Simulation summary

* AlMgCu2Se4 (#121): r2SCAN meta-GGA Vzz(Se) -9.46 ×10²¹ V/m², asymmetry parameter of the electric field gradient at Se 0.59
* Ca10P6O24Se (#147): r2SCAN meta-GGA Vzz(P) -0.76 ×10²¹ V/m², asymmetry parameter of the electric field gradient at P 0.60, Vzz(Se) 10.7 ×10²¹ V/m², asymmetry parameter of the electric field gradient at Se 0.00